formula	space group	system	functional	remark	result	expt.
HfSTe	P63mc	on the lattice of MoSTe	PBE+D3(BJ)	-	density of states within about 0.2 eV of the Fermi level 0.873 states/eV per atom	-
ordered W₀.₅Mo₀.₅Te₂	P-6m2	-	LDA (VWN)	doubtful	hole mass (harmonic mean over directions) 0.545 m_e	-
AgLaO₃	Pm-3m	-	PBEsol	-	volume 13.1 Å³ per atom	-
PtHfS₄	P2/m	-	LDA	-	hole mass (harmonic mean over directions) 0.562 m_e	-
MgGeO₂	P4mm	-	rev-vdW-DF2	doubtful	hole mass (harmonic mean over directions) 1.648 m_e	-
Sn₂CuPt	Pnnm	-	PBE	-	lattice constant a 5.301 Å; lattice constant b 7.109 Å; lattice constant c 4.252 Å; density 10.28 g/cm³; mean distance to the nearest neighbour 2.683 Å; shortest distance from Pt to its first shell of neighbours 2.651 Å	-
CdGeP2	R3m	+3% biaxial strain in the (0001) plane	LDA	-	density of states within about 0.2 eV of the Fermi level 0.249 states/eV per atom; mean Fermi velocity 3.541 10⁵ m/s; energy relative to the unstrained cell 15.59 meV/atom; mean in-plane stress, positive in tension 3.654 GPa	-
Al₂CuNi	P4/mmm	-	SevenNet-0 (machine-learned potential)	doubtful: it relaxed to a cell whose proportions differ from the given one's by over 8%	volume 12.8 Å³ per atom	-
ordered Sn₀.₂₅Si₀.₇₅O₂	Pmm2	-	r²SCAN	-	mean electron effective mass 0.37 electron masses	-
Ti₃Pb₂BaO₉	Cmmm	-	revPBE	doubtful	mean electron effective mass 0.67 electron masses	-
Hf3ZrO8	Amm2	+0.8% biaxial strain in the (100) plane	PET-OMAD-S+D3(BJ) (machine-learned potential)	-	volume 10.8 Å³ per atom	-
MoN	P6₃mc	at 8 GPa	PBEsol	-	computed band gap 0.00 eV	MoN (phase not stated) at ambient pressure: band gap 0 eV (a metal, no gap)
ordered Hg₀.₅Zn₀.₅S	P3m1	-	Stillinger-Weber (force field)	-	bulk modulus 86 GPa	-
CuLa	Pnma	-	PBEsol	-	formation energy -0.14 eV per atom	-
Al₂NiRh	P4/mmm	-1.2% biaxial strain in the (001) plane	PET-OMat-S (machine-learned potential)	-	volume 12.7 Å³ per atom	-
body-centered cubic Ta	-	at 2 GPa	PBE	-	bulk modulus 205 GPa	Ta (bcc, Im-3m) at ambient pressure: bulk modulus 200 GPa
MgZn4O5	R-3m	-1% biaxial strain in the (0001) plane	r²SCAN	-	volume 9.6 Å³ per atom	-
AlBPSb	R3m	-	PET-OMAD-S (machine-learned potential)	-	volume 19.2 Å³ per atom	-
ordered HgS₀.₅Se₀.₅	Cm	-	SevenNet-0 (machine-learned potential)	without LO-TO splitting	highest zone-center phonon frequency 245 cm⁻¹	-
Nb2CuAl	Pmmm	-	PBEsol	-	volume 15.4 Å³ per atom	-
Sn₂Pb₆Se₃Te₅	Amm2	+1% biaxial strain in the (001) plane	PBEsol	-	volume 31.5 Å³ per atom	-
Ge₂SnN₄	Pm	-	PET-OMat-S (machine-learned potential)	without LO-TO splitting	highest zone-center phonon frequency 843 cm⁻¹	-
ordered Ga₀.₇₅Al₀.₂₅As	Pmm2	-1% biaxial strain in the (100) plane	HSE06@PBE	-	computed band gap 1.61 eV	Ga0.75Al0.25As (alloy, F-43m): band gap 1.81 eV (film, 300 K, direct, reflectivity)
CaCd2ZnO4	Pm	-	SevenNet-0 (machine-learned potential)	-	volume 16.0 Å³ per atom	-